Calculated properties

[hybrid DFT (HSE06)] VMo2TaS8 (Pmm2), W substituting for Mo (W_{Mo}) (site 2 of 2), 1/4 substitution (remark: doubtful: it includes the strain energy of another functional's geometry): ΔE_sub = 0.15 eV
[vdW-DF3-opt1] Mg2GeO4 (Fd-3m), Sn substituting for Ge, 1 in 8 (remark: doubtful: it includes the strain energy of another functional's geometry): ΔE_sub = 0.60 eV
[hybrid DFT (HSE06)] Hf3W2Ti3Si8 (Pm), In substituting for Si (In_{Si}) (site 8 of 8), 1/16 substitution: ΔE_sub = 1.54 eV
[DFT (PBEsol)] GaAlNP (P-4m2), Pb substituting for Al (Pb_{Al}), 1/8 substitution: ΔE_sub = 3.06 eV
[MACE-MPA-0 (machine-learned potential)] MgLa4N (P-1), C substituting for N (C_{N}), 1/6 substitution: ΔE_sub = 2.46 eV
[BLYP+D3] Rb2LiAlH6 (Fm-3m), Ba substituting for Rb (Ba_{Rb}), 1/8 substitution (remark: doubtful: it includes the strain energy of another functional's geometry): ΔE_sub = -0.35 eV
[SevenNet-0 (machine-learned potential)] TaAl2 (Pnma), Zr substituting for Ta (Zr_{Ta}), 1/8 substitution: ΔE_sub = -0.44 eV
[PET-OMat-S (machine-learned potential)] Ti3Ga (Pm-3n), Ge substituting for Ga (Ge_{Ga}), 1/8 substitution: ΔE_sub = -0.34 eV
[vdW-DF] Ba2Ir3O8 (C2/m), N substituting for O (N_{O}) (site 2 of 3), 1/16 substitution (remark: doubtful: it includes the strain energy of another functional's geometry): ΔE_sub = 2.35 eV
[MS0] MnBi2S4 (P-1), Sb substituting for Mn (Sb_{Mn}) (site 2 of 2), 1/4 substitution (remark: not the ground state; doubtful: it includes the strain energy of another functional's geometry): ΔE_sub = 2.38 eV
[PET-OMat-S (machine-learned potential)] Hf2MoPtSi2 (Pmc21), Ge substituting for Si (Ge_{Si}) (site 1 of 2), 1/8 substitution: ΔE_sub = 0.54 eV
[MACE-MPA-0 (machine-learned potential)] SrLaIr (P21/m), Au substituting for Ir (Au_{Ir}), 1/8 substitution: ΔE_sub = -0.34 eV
[PET-OMat-S (machine-learned potential)] LaPdAgAl2 (Cmme), Zn substituting for Al (Zn_{Al}) (5-fold site), 1/12 substitution: ΔE_sub = 0.56 eV
[MS-B86bl] SrZn2O3 (Immm), Hg substituting for Zn (Hg_{Zn}), 1/18 substitution (remark: doubtful: it includes the strain energy of another functional's geometry): ΔE_sub = 3.02 eV
[optPBE-vdW] Mg2LaPd (Cmcm), Cd substituting for Mg (Cd_{Mg}), 1/12 substitution: ΔE_sub = -0.18 eV
[hybrid DFT (HSE06)] K2BaTa3O9 (P-3m1), Zr substituting for Ta (site 2 of 2), 1 in 6 (remark: doubtful: it includes the strain energy of another functional's geometry): ΔE_sub = -2.17 eV
[DFT (PBEsol)] LaV2Si2C (P4/mmm), Al substituting for Si, 1 in 8: ΔE_sub = 0.89 eV
[rVV10] Hf2Ti2S5Se3 (Pm), Bi substituting for Se (Bi_{Se}) (site 1 of 3), 1/6 substitution: ΔE_sub = 2.20 eV
[PET-OMat-S (machine-learned potential)] LaYNi2Ge4 (C2), Sb substituting for Ge (Sb_{Ge}) (site 1 of 4), 1/16 substitution: ΔE_sub = 0.42 eV
[TM] Hf2TiNi4Si4 (Immm), Co substituting for Ni, 1 in 12 (remark: doubtful: it includes the strain energy of another functional's geometry): ΔE_sub = 0.11 eV
[MS1] 15R-SiC (R3m), Li substituting for Si (site 3 of 5), 1 in 35 (remark: doubtful: it includes the strain energy of another functional's geometry): ΔE_sub = 5.13 eV
[r2SCAN+rVV10] FeNiSe4 (C2/m), Co substituting for Ni (Co_{Ni}), 1/6 substitution: ΔE_sub = -0.05 eV
[DFT (PBEsol)] NiRh2O4 (I41/amd), As substituting for O, 1 in 16: ΔE_sub = 2.25 eV
[vdW-DF2] RuIrCuAl (P4mm), Ag substituting for Cu (Ag_{Cu}), 1/8 substitution (remark: doubtful: it includes the strain energy of another functional's geometry): ΔE_sub = 1.44 eV